First-principles data

formula & system & theory & remark & result \\
\hline
the reaction CuO* → Cu* + O* on Cu(111) & - & rev-vdW-DF2 & the saddle has no imaginary mode on a rigid slab & d_TS(Cu-O), breaking bond 2.56 Å; net adsorbate charge at the transition state from Bader analysis -0.81 e; E_ZPE(TS) − E_ZPE(IS) 0.00 eV \\
the reaction Cu(hfac)2* → Cu(hfac)* + hfac* on Al-terminated θ-CuAl2(001) & hfac: hexafluoroacetylacetonate & rev-vdW-DF2 & it probably has a faster way to split & d_TS(Cu-O), breaking bond 2.83 Å; magnitude of the imaginary vibrational wavenumber at the saddle point, slab kept rigid 41 cm⁻¹; net adsorbate charge at the transition state from Bader analysis -5.44 e; E_ZPE(TS) − E_ZPE(IS) 0.00 eV \\